Computed values

Compound & Case & Theory & Remark & Initial-state contribution to the Ga 1s binding energy shift from the average over Ga atoms in the defect-free film [eV] & Ga 1s binding energy shift without final-state effects, relative to the same atom in the absence of the defect [eV] \\
\hline
amorphous InGaZnO4 of low density (5.53 g/cm³) & Ga atom (neighbours O at 1.82, 1.83 and 1.87 Å; H at 1.62 Å; nearest metal Ga at 3.05 Å; 1.62 Å from the defect) at an O vacancy holding one H (charge -1; as H on metal; the missing O was bonded to 1 In, 1 Ga and 1 Zn; nearest metals Ga at 1.8 Å, Zn at 1.9 Å, In at 2.6 Å, Ga at 2.8 Å and Ga at 3.4 Å) & r2SCAN & not checked against measurements; a learned potential made the glass; metals trap two of the electrons, and in HSE06 such forms are almost never as stable as charge +1; without the cell's charged background, about 0.2 eV higher per unit of positive charge; with the core hole its sign may differ & 0.96 & 0.63 \\